Computed values

## substitutional Ga on the Si site near the interface of SiO₂ on the polar faces of GaN, GaN(0001̄)/a-SiO₂, N face, interface 2, 5.7 Å into a-SiO₂, site coordinated by 4 O
HSE06 results
remark: one site in one model; shallow levels aren't counted
energetically favoured charge state with EF at the top of the GaN valence band: 0.00 e
q(EF = E_CBM), GaN: -1 e

## an N dangling bond (backed by three Ga) with added F near the interface of Al2O3 on GaN(0001), 1.2 Å into the GaN from interface 2, the N face, (000-1), of GaN against Al2O3
HISS results
remark: one site in one model; shallow levels aren't counted; a lower structure may be missing; the passivant doesn't stay bonded at the defect; the defect moves or rebonds away from this site; its depth differs with its charge
energetically favoured charge state with EF at the top of the GaN valence band: 0.00 e
q(EF = E_CBM), GaN: -2 e

## a Ga vacancy near the interface of HfO2 on GaN(0001), 4.2 Å into the GaN from interface 2, the N face, (000-1), of GaN against HfO2, at a site bonded to 4 N
HSE06 results
remark: one site in one model; shallow levels aren't counted; the defect moves or rebonds away from this site; includes a wider rearrangement of the stack
energetically favoured charge state with EF at the top of the GaN valence band: 4 e
q(EF = E_CBM), GaN: -3 e